Computed values

Calculations on amorphous lanthanum aluminum silicon oxide (La$_{0.51}$Al$_{0.37}$Si$_{0.12}$O$_{1.56}$) with r2SCAN (remark: a learned potential made the glass) yield a formation energy per atom of -3.419 eV/atom.